Simulation summary

monoclinic Zn<sub>3</sub>AsCl<sub>2</sub>I in Pm, #6; GLLB-SC; mean electron effective mass 0.23 electron masses